Computed values

| Compound | Space group | System | Functional | Result |
|---|---|---|---|---|
| GaAl₄B₃P₈ | No. 8 | - | HSE06@PBE | calculated minimum direct band gap 1.658 eV |
| In₅Ga₂BN₈ | No. 156 | - | HSE06 | calculated minimum direct band gap 0.780 eV |
| In2Ga2SSe3 | Pm | -3.6% biaxial strain in the (001) plane | N12-SX | calculated minimum direct band gap 2.367 eV |
| Ti₂SnHfS₈ | No. 156 | - | HSE06 | calculated minimum direct band gap 1.313 eV; hole conductivity effective mass (directional harmonic mean) 0.982 m_e |